Calculations on a 2D sheet of rhombohedral RaGa2Br6 (R3) (2 layers) with r2SCAN+D3(BJ) yield a mean distance to the nearest neighbour of 2.499 Å, a height between the outermost atoms of 11.69 Å and a mean spacing of the layers of 7.456 Å.